With r2SCAN+rVV10//rev-vdW-DF2, we obtain for the surface step Al(Me-amd)(C2H5)* → Al(C2H5)* + Me-amd* on the Al/Ir-terminated IrAl(110) surface (Me-amd: N,N'-dimethylacetamidinate) (remark: the same calculation in rev-vdW-DF2 missed its lab check; the saddle has no imaginary mode on a rigid slab) an activation energy from the adsorbed reactant of 0.26 eV. Calculations on the reaction Ir(EtCp)(cod)* → Ir(cod)* + (EtCp)* on Ir(111) precovered with 1.2 (EtCp) per nm² (1.61 nm² cell, cod: 1,5-cyclooctadiene) with optB88-vdW//rev-vdW-DF2 (remark: the same calculation in rev-vdW-DF2 missed its lab check on clean surfaces' barriers; the barrier may be too high, as the path starts above the reactants' lowest state; the saddle is mainly another motion than the bond's breaking) yield an activation energy from the adsorbed reactant of 1.34 eV. Calculations on the reaction Ru(C6H6)(tmm)* → Ru(tmm)* + C6H6* on Ru(0001) (tmm: trimethylenemethane) with r2SCAN+rVV10//rev-vdW-DF2 (remark: the same calculation in rev-vdW-DF2 missed its lab check; the path may rise further; only an estimate, as no saddle converged) yield an activation energy from the adsorbed reactant of 1.17 eV and an Ea,app (from the gas-phase reactant) of -0.93 eV. Calculations on cleavage of hydrogen from surface-bound C2H5, with C2H4 and H both staying adsorbed, on θ-CuAl2(001) terminated by aluminum with rev-vdW-DF2 (remark: this method missed its lab check) yield an activation energy from the adsorbed reactant of 1.27 eV. With r2SCAN+rVV10//rev-vdW-DF2, we obtain for SiH3OCH(CH2N(CH3)2)(CH3)* → dmap* + SiH3* on Ni(111) (dmap: 1-dimethylamino-2-propoxide) (remark: the same calculation in rev-vdW-DF2 missed its lab check; the path may rise further; it probably has a faster way to split; only an estimate, as no saddle converged; further bonds break past the saddle) an activation energy from the adsorbed reactant of 0.15 eV and an Ea,app (from the gas-phase reactant) of -0.74 eV. With r2SCAN+rVV10//rev-vdW-DF2, we obtain for the reaction MoCp2* → Mo(Cp)* + (Cp)* on Mo/N-terminated β-Mo2N(001) (remark: the same calculation in rev-vdW-DF2 missed its lab check) an activation energy from the adsorbed reactant of 0.58 eV. Calculations on the reaction CCCC* → CCC* + C* on Si-terminated tetragonal MoSi2(112) with optB88-vdW//rev-vdW-DF2 (remark: the same calculation in rev-vdW-DF2 missed its lab check) yield an activation energy from the adsorbed reactant of 1.71 eV. With r2SCAN+rVV10//rev-vdW-DF2, we obtain for the reaction SiH2N(CH3)2* → N(CH3)2* + SiH2* on Si/Ti-terminated C54-TiSi2(131) (axes a < b < c) (remark: the same calculation in rev-vdW-DF2 missed its lab check) an activation energy from the adsorbed reactant of 0.33 eV. Calculations on AlBr2* → AlBr* + Br* on Al/Sc-terminated Al3Sc(111) with rev-vdW-DF2 (remark: this method missed its lab check) yield an activation energy from the adsorbed reactant of 0.12 eV. Calculations on O2(ads) → 2 O(ads) on Rh(211) with 16.9 preadsorbed O atoms per nm² (cell cross-section 1.07 nm^2) with RPBE//rev-vdW-DF2 (remark: the surface itself rearranges; the layer rearranges into a higher form than its reference, and a lower one may exist; the layer has a lower arrangement that the search missed; may include a further rebuilding of the surface; the layer is metastable) yield an activation energy from the adsorbed reactant of 0.30 eV. Calculations on CCN* dissociation into CN* and C* on the Si-terminated CoSi2(111) surface with rev-vdW-DF2 (remark: this method missed its lab check) yield an activation energy from the adsorbed reactant of 1.19 eV. Calculations on the reaction AlBrCl2(a) → AlCl2(a) + Br(a) on Al-terminated γ-TiAl(110) with r2SCAN+rVV10//rev-vdW-DF2 (remark: the same calculation in rev-vdW-DF2 missed its lab check; the slab's lower magnetic state isn't used) yield an activation energy from the adsorbed reactant of 0.17 eV and an Ea,app (from the gas-phase reactant) of -1.99 eV. Calculations on *Ru(OH) → *RuO + *H on RuAl(100) (Al-terminated) with RPBE//rev-vdW-DF2 yield an activation energy from the adsorbed reactant of 1.34 eV. Calculations on the reaction SiH2CH3* → CH3* + SiH2* on Si-terminated IrSi(011) (axes b < a < c) with RPBE//rev-vdW-DF2 yield an activation energy from the adsorbed reactant of 0.93 eV. Calculations on the reaction Al(CH3)* → Al* + CH3* on Al-terminated Al3Ti(110) with optB88-vdW//rev-vdW-DF2 (remark: the same calculation in rev-vdW-DF2 missed its lab check) yield an activation energy from the adsorbed reactant of 1.08 eV. Calculations on the elementary step Ti(NH)I4* → TiI4* + NH* on TiN(100) with mixed N/Ti termination with r2SCAN+rVV10//rev-vdW-DF2 (remark: the same calculation in rev-vdW-DF2 missed its lab check; the saddle has no imaginary mode on a rigid slab) yield an activation energy from the adsorbed reactant of 2.23 eV. With rev-vdW-DF2, we obtain for the reaction PhEt* → cyclo[C(CHCH3)CHCHCHCHCH]* + H* on Mo(110) (PhEt: ethylbenzene) (remark: this method missed its lab check) an activation energy from the adsorbed reactant of 0.19 eV and an Ea,app (from the gas-phase reactant) of -2.45 eV. Calculations on Al(C2H5)Br2* → AlBr2* + C2H5* on Al-terminated Al3Ta(110) with rev-vdW-DF2 (remark: this method missed its lab check; the saddle is mainly another motion than the bond's breaking) yield an activation energy from the adsorbed reactant of 0.60 eV and an Ea,app (from the gas-phase reactant) of -1.55 eV. With r2SCAN+rVV10//rev-vdW-DF2, we obtain for C2H2(a) → CHC(a) + H(a) on the Pt(111) facet (remark: the same calculation in rev-vdW-DF2 missed its lab check) an activation energy from the adsorbed reactant of 1.24 eV and an Ea,app (from the gas-phase reactant) of -1.83 eV. With optB88-vdW//rev-vdW-DF2, we obtain for *CH3C(CH2)N → *CH2C(CH2)N + *H on NiSi2(111) (Si-terminated) (remark: the same calculation in rev-vdW-DF2 missed its lab check) an activation energy from the adsorbed reactant of 1.00 eV. Calculations on the reaction PF2* → PF* + F* on Ni/Si-terminated NiSi(111) with RPBE//rev-vdW-DF2 (remark: the surface itself rearranges) yield an activation energy from the adsorbed reactant of 0.61 eV. With RPBE//rev-vdW-DF2, we obtain for the reaction SiF2I* → SiFI* + F* on Si-terminated tetragonal WSi2(112) an activation energy from the adsorbed reactant of 0.64 eV. With r2SCAN+rVV10//rev-vdW-DF2, we obtain for WO2I(a) → WOI(a) + O(a) on the W(110) facet (remark: the same calculation in rev-vdW-DF2 missed its lab check; the saddle has no imaginary mode on a rigid slab) an activation energy from the adsorbed reactant of 0.35 eV. With r2SCAN+rVV10//rev-vdW-DF2, we obtain for the surface reaction SiCl2I(a) → SiCl2(a) + I(a) on the Si termination of TiSi(210) (unit cell axes b < c < a) (remark: the same calculation in rev-vdW-DF2 missed its lab check) an activation energy from the adsorbed reactant of 0.07 eV.